Computed values

HSE06 predicts that LaZr2Ir2 (space group I4/mmm) (remark: doubtful: it includes the strain energy of another functional's geometry) has a formation energy per atom of -0.91 eV/atom.
r²SCAN gives Zr2TaMoGe2 (space group Pmc2_1) a crystallographic density D_x of 9.322 g/cm3, an average distance from each atom to its closest neighbor of 2.669 Å, a lattice parameter a of 3.603 Å, a unit cell dimension b of 8.483 Å, a unit-cell parameter c of 7.046 Å and a Zr-site bond distance averaged over the first neighbor shell of 2.931 Å.
r²SCAN+rVV10 gives Ti2Ru2CoCuAl2 (space group I-4) an atomic volume of 13.2 Å³ per atom.
AM05 predicts that Sc3ZrPd2 (space group P4/mmm) has an electronic density of states near the Fermi level (within about 0.2 eV) of 0.987 states/eV per atom.